Q: What does LAK ΔSCF on r²SCAN geometries give for an In atom (neighbours O at 2.10, 2.10, 2.21 and 2.21 Å; H at 1.85 Å; nearest metal Ga at 3.18 Å; 1.85 Å from the defect) at an O vacancy holding one H (charge +1; as H on metal; the missing O was bonded to 3 Ga; nearest metals Ga at 1.6 Å, Ga at 2.1 Å, Ga at 2.7 Å, Ga at 2.8 Å and In at 3.3 Å) in melt-quenched amorphous InGaZnO₄ (quench rate 3 K/ps) (remark: not checked against measurements; a learned potential made the glass; includes a lasting rearrangement of the glass; without the cell's charged background, about 0.2 eV higher per unit of positive charge)?
A: The ΔE_B(In 3d) with respect to the pristine-film In average is -0.16 eV.